{"compound": "Gd₀.₅Dy₀.₅VO₃", "space_group": "No. 62", "system": "random mixed crystal", "method": "r2SCAN+U", "remark": "One of its two starts of the spins gave no result, and may have been far lower, so its energies are only upper limits", "average size of the atomic-sphere spin moments on gadolinium sites with dysprosium 4f moments left out [μ_B]": 6.84, "average size of the atomic-sphere spin moments on vanadium sites with dysprosium 4f moments left out [μ_B]": 1.51}